Computed values

| Crystal | Space group | System | Functional | Cell parameter a [angstrom] | Cell length c [angstrom] | Density [g/cm^3] | Mean NN distance [angstrom] | Shortest Si–X distance (X in the first shell) [angstrom] | Longest Si–neighbour distance in the first coordination sphere [angstrom] |
|---|---|---|---|---|---|---|---|---|---|
| HfCoNiSi2 (hafnium cobalt nickel silicide) | #119 | -1.6% isotropic strain within the (001) plane | DFT (r2SCAN) | 3.629 | 9.818 | 9.049 | 2.350 | 2.234 | 2.303 |